## NbSr2O4 (I4/mmm, tetragonal)
r²SCAN results
transparency bandwidth above the lowest plasmon energy: 2.62 eV
photon-energy span of the hyperbolic band: 0.58 eV
C* value in CIELAB colour space: 6
CIELAB L*: 31
a*: -4
color coordinate b*: -5

## AlMn3C (Pm-3m, cubic)
r2SCAN, at 300 K with vibrations results
equilibrium volume at 300 K (r2SCAN + phonons): 12.54 Å³/atom

## GaAu3Sr2 (Cm, monoclinic), no spin
r²SCAN results
theoretical VBM–CBM gap: 0.00 eV

## Al2Pt5Y (I4/mmm, tetragonal)
r2SCAN, for the best-conducting or the mean polarisation results
remark: above a zero of ε1 at 0.79 eV that is too damped to count
energy of the lowest-lying plasmon mode for the most conducting or the mean polarization: 16.20 eV

## ordered Mg0.25Cd0.75Se (P-43m, cubic), temperature: 600, bands: hse06, carriers: holes, doping: 19
AMSET without the carriers' screening of phonons (r2SCAN's bands fitted to HSE06's, without spin-orbit coupling) results
thermoelectric power from AMSET for 10¹⁹ holes/cm³ at 600 K: 513 μV K⁻¹
AMSET-calculated p-type power factor maximized over carrier concentration at 600 K: 16.7 μW/(cm K²)
doping-optimised p-type AMSET power factor along the most favourable axis at 600 K: 16.7 μW/(cm K²)
AMSET peak σS² along the most favorable axis divided by σS² along the least favorable axis at equal p-type doping and 600 K: 1.0
p-type zT_max at 600 K for an assumed κ_lat: 0.65

## Mn3Pd7 (C2/m)
r2SCAN+rVV10 results
net spin moment: 0.00 Bohr magnetons per atom

## NbNiO3 (P-1, triclinic)
r2SCAN+U results
density: 6.07 g/cm³
energy relative to competing phases: 204 meV per atom

## Ca3Ge2O7 (Cmc21), temperature: 300, grain: 20, mass of: Ca, mass: 70.8
Boltzmann equation in r2SCAN, with Ca's mass set to 70.8 results
off-diagonal share of the phonon thermal conductivity at 300 K from r2SCAN Boltzmann transport with one atomic species assigned a different mass: 17.34 %
four-phonon contribution to the total scattering rate of heat-carrying phonons at 300 K with one element's mass modified (BTE, r2SCAN): 8.6 %
mean free path above which phonons carry half of the heat at 300 K (Boltzmann transport equation, r²SCAN, altered mass for one element): 35.1 nm
lattice thermal conductivity along the a axis at 300 K from the Boltzmann transport equation in r2SCAN with the atomic mass of one element changed: 3.96 W/mK
κ_L along b at 300 K (r2SCAN, phonon BTE, modified mass for one element): 4.28 W/mK
phonon thermal conductivity in the c direction at 300 K from the BTE with r2SCAN force constants and one element assigned a different mass: 4.42 W/mK